Calculated properties

## Sc4ZnC2Bi [P-6m2], Hf substituting for Sc (site 2 of 2), 1 in 16
PBEsol results
DOS within ~0.4 eV of EF: 0.602 states/eV per atom

## cubic HfZrCr4 [F-43m, No. 216], Sc on the Hf site, 1-in-4 replacement
PBEsol results
ΔE_sub: 0.67 eV

## monoclinic Ca2LaYAl4Si4 [C2/m, No. 12]
HISS results
volume per atom: 21.9 Å^3/atom

## monoclinic CsFeI2Br [C2/m, No. 12]
PBEsol results
polycrystalline shear wave velocity: 0.867 km/s
θD from elastic constants: 84.71 K

## cubic NiCuAl2 [Fm-3m, No. 225], (110) slab, 6.2-Å-thick slab
r2SCAN+rVV10 results
remark: doubtful
DOS within ~0.2 eV of EF: 0.417 states/eV per atom

## trigonal Ag5Pb2O6 [P-31m, No. 162], Cd on the Ag site (3-fold site), 1-in-10 replacement
HSE06 results
remark: doubtful: it includes the strain energy of another functional's geometry
ΔE_sub: -0.80 eV

## rhombohedral Mg4IrRh3 [R-3m, No. 166], (10-10) slab, 6.3-Å-thick slab
HSE06 results
calculated Eg: 0.00 eV

## tetragonal CoNiCu [P4mm, No. 99]
r²SCAN results
polycrystalline shear wave velocity: 2.324 km/s
θD from elastic constants: 351.9 K